First-principles data

1. R8 germanium, substitutional P atom (site 2 of 2), sublattice concentration 1/32: vdW-DF-C09 (remark: doubtful: it includes the strain energy of another functional's geometry) ΔE$_{sub}$ 0.23 eV